Computed values

HISS predicts that S on C's site near the interface of SiO2 on 4H-SiC(11-20) (2.2 Å into the 4H-SiC from interface 1) (remark: one site in one model; one charge is only metastable; the same calculation in HSE06 missed its lab check) has a transition level above valence band of 4H-SiC (0/-1) of 4.03 eV.

TASK predicts that a near-interface V_Si at Al2O3/4H-SiC(0001) (4H-SiC(0001) Si face against Al2O3, interface 1, 3.3 Å into the 4H-SiC, 4 C nearest neighbours) (remark: one site in one model; the same calculation in HSE06 missed its lab check) has a transition level above valence band of 4H-SiC (-1/-2) of 1.86 eV, a transition level above valence band of 4H-SiC (-2/-3) of 2.37 eV and a transition level above valence band of 4H-SiC (-3/-4) of 2.93 eV.